Simulation summary

tetragonal Cu1 Pt1 S2 (#141) by r²SCAN+rVV10 → magnetic moment 0.00 Bohr magnetons per atom
orthorhombic B1 C1 Ti2 (#63) by r²SCAN → magnetic moment 0.00 Bohr magnetons per atom
triclinic C1 N2 Zn5 (#1) by r²SCAN+rVV10 → magnetic moment 0.00 Bohr magnetons per atom
WAsO4 (P21) by r²SCAN+rVV10 → magnetic moment 0.00 Bohr magnetons per atom
triclinic Co3 O5 Te1 (#2) by r²SCAN+U+rVV10 → magnetic moment 0.00 Bohr magnetons per atom
AgGaNb2S5 (P21/m) by r²SCAN+rVV10 → magnetic moment 0.00 Bohr magnetons per atom
orthorhombic Mn1 Ru2 Se5 (#36) by r²SCAN → magnetic moment 0.00 Bohr magnetons per atom
trigonal Al2 Au3 Ga4 (#164) by r²SCAN → magnetic moment 0.00 Bohr magnetons per atom